Simulation summary

* Ag2 Cd1 Te4 Ti1 (I-42m, no. 121), temperature: 300, bands: hse06, carriers: holes, doping: 19: phonons at Γ and the response to a field (r2SCAN) static permittivity, as AMSET was given it 14.6, polar phonon's effective energy 15 meV
* GaSbTe (Pnma), temperature: 900, bands: hse06, carriers: holes, doping: 19: phonons at Γ and the response to a field (r2SCAN) static permittivity, as AMSET was given it 10.8, polar phonon's effective energy 21 meV
* MgZnSb4 (Pc), temperature: 900, bands: hse06, carriers: holes, doping: 19: phonons at Γ and the response to a field (r2SCAN) static permittivity, as AMSET was given it 12.1, polar phonon's effective energy 21 meV
* Bi1 Sb3 Zn2 (P2_1/c, no. 14): phonons at Γ and the response to a field (r2SCAN) static permittivity, as AMSET was given it 17.4, polar phonon's effective energy 14 meV
* Ga2 Te5 (P4/nnc, no. 126), temperature: 600, bands: hse06, carriers: holes, doping: 19: phonons at Γ and the response to a field (r2SCAN+rVV10) static permittivity, as AMSET was given it 24.0, polar phonon's effective energy 16 meV
* Cs1 Sb1 Sn1 (P6_3mc, no. 186), temperature: 600, bands: hse06, carriers: holes, doping: 19: phonons at Γ and the response to a field (r2SCAN+rVV10) static permittivity, as AMSET was given it 12.0, polar phonon's effective energy 11 meV
* Li2BaSiSe4 (I-42m), temperature: 300, bands: hse06, carriers: holes, doping: 19: phonons at Γ and the response to a field (r2SCAN+rVV10) static permittivity, as AMSET was given it 8.7, polar phonon's effective energy 28 meV
* β-SbBr3: phonons at Γ and the response to a field (r2SCAN+rVV10) static permittivity, as AMSET was given it 6.6, polar phonon's effective energy 17 meV